Simulation summary

CdHgSeTe (P3m1, trigonal) / GGA-PBEsol / mean atomic volume 31 A^3/atom
Ga₄N₆ScY (Cm, monoclinic), -0.8% (100) biaxial strain / GGA-PBEsol / mean atomic volume 13 A^3/atom
ordered WS₀.₅Se₁.₅ (P-6m2, hexagonal) / GFN1-xTB (tight binding) / mean atomic volume 18 A^3/atom
CuMgO₂ (Cm, monoclinic) / GGA-PBE / mean atomic volume 12 A^3/atom